Calculated properties

Crystal; Space group; System; Functional; Remark; Result
ZrTaAu8; Cmmm; -; DFT-r2SCAN; -; volume 17.9 Å³ per atom
Hf4AlC2Te; P-6m2; -; DFT-HSE06; doubtful: it includes the strain energy of another functional's geometry; formation energy -0.87 eV per atom
AuBe5-type LuCu5; -; with the lattice vectors of UCu5; DFT-PBEsol; -; density of states within about 0.2 eV of the Fermi level 0.549 states/eV per atom
Sc3Se2S2; C2/m; uniaxial strain ∥ [010]: -2%; DFT-r2SCAN; -; volume 22.1 Å³ per atom
CdAs2; I4122; +1.6% biaxial strain parallel to (100); DFT-r2SCAN; -; volume 25.7 Å³ per atom
ordered Ga0.8Al0.2As0.6Sb0.4; Imm2; -; MS-PBEl; -; electron effective mass 0.03 electron masses
NpO2F2; R-3m; +3% strain along [11-20], no Poisson relaxation; rVV10; without LO-TO splitting; highest zone-center phonon 917 cm⁻¹
Pd3Ni3Ge2Si2; Cm; -; DFT-r2SCAN; -; mean distance from the Pd site to its 11 nearest neighbours 2.728 Å